rev-vdW-DF2 run on the reaction Ru(CH2CHCH2)2* + O* → Ru(CH2CHCH2)(CH2CHCH)* + OH* on Ru(0001) (remark: a lower path, on which other bonds change too, may exist; the barrier may be far too high, as the path may not begin at the reactant's lowest pose) finished: C-H distance in the transition state (breaking bond) = 1.35 Å, H-O distance in the transition state (forming bond) = 1.36 Å, magnitude of the transition state's imaginary frequency (rigid slab) = 1370 cm-1, net Bader charge on the adsorbate in the transition state = -1.12 e, zero-point correction to the forward barrier = -0.14 eV